Calculated properties

formula & space group & functional & surface energy [J/m^2] \\
\hline
(100)-oriented Ca$_{3}$AgO$_{4}$ surface & Pm$\bar{3}$m & DFT (r2SCAN) & 0.8 \\